* LiAgScAlSe$_4$ in I$\bar{4}$: BEEF-vdW CBM effective mass 0.93 m0
* arsenic triselenide in P$\bar{3}$m1, 2D sheet, 3 layers: MS1 CBM effective mass 0.10 m0
* RbKSe$_5$ in Cm: DFT-PBEsol CBM effective mass 0.32 m0
* ZrS$_2$Br$_2$ in P$\bar{1}$, 2D sheet, 4 layers: HSE06+D3(BJ) CBM effective mass 3.00 m0
* GaAlBAs$_2$P in C2: DFT (r2SCAN) CBM effective mass 0.37 m0
* RbLiSnF$_6$ in P312: HSE12 CBM effective mass 0.70 m0
* InAl$_3$P$_3$Sb in Pm: hybrid DFT (HSE06) CBM effective mass 0.31 m0
* BiI$_2$Br in P1: r2SCAN+D3(BJ) CBM effective mass 0.66 m0
* ZrSe2 in P63mc, sheet, 4 layers: HSE12 CBM effective mass 0.38 m0
* Mg$_2$AgInS$_4$ in Cm: DFT (r2SCAN) CBM effective mass 0.23 m0
* calcium molybdate in P2/c: DFT-PBEsol CBM effective mass 1.63 m0
* CdAlSbS in R3m: N12 CBM effective mass 0.12 m0